{"formula": "hcp Ir", "case": "point defect B_{i}⁰, 36-atom supercell", "xc": "MS2", "density of states within about 0.4 eV of the Fermi energy [states/eV per atom]": 1.123}
{"formula": "NbSnS3Se", "sg": "P3m1", "case": "Cl substituting for S (site 1 of 3), 8.33% Cl", "xc": "PBE+D3(BJ)", "remark": "doubtful", "density of states within about 0.4 eV of the Fermi energy [states/eV per atom]": 0.359}
{"formula": "WMo6C7", "sg": "P-6m2", "case": "vanadium substituting for molybdenum (site 1 of 3), x_V = 5.56%", "xc": "SCAN", "density of states within about 0.4 eV of the Fermi energy [states/eV per atom]": 0.231}
{"formula": "Al2B4N3P3", "sg": "Cm", "xc": "DFT-r2SCAN", "density of states within about 0.4 eV of the Fermi energy [states/eV per atom]": 0.079}
{"formula": "LaY", "sg": "R3m", "xc": "DFT-r2SCAN", "density of states within about 0.4 eV of the Fermi energy [states/eV per atom]": 1.441}
{"formula": "Co3Fe2Ni", "sg": "Pmm2", "xc": "DFT-PBEsol", "density of states within about 0.4 eV of the Fermi energy [states/eV per atom]": 1.195, "spin polarisation near the Fermi level [%]": -42.18, "largest on-site spin moment [Bohr magnetons]": 2.532}
{"formula": "RuIr2NiAl4", "sg": "R-3m", "case": "point defect Fe_{Al} (next to 4 Ir, 1 Ni and 3 Ru), x_Fe = 25%", "xc": "DFT-PBEsol", "density of states within about 0.4 eV of the Fermi energy [states/eV per atom]": 0.523, "spin polarisation near the Fermi level [%]": -23.18, "net spin magnetic moment per cell [Bohr magnetons]": 3.982, "largest on-site spin moment [Bohr magnetons]": 2.974}
{"formula": "HfZrAl", "sg": "Ima2", "xc": "DFT-r2SCAN", "density of states within about 0.4 eV of the Fermi energy [states/eV per atom]": 0.902}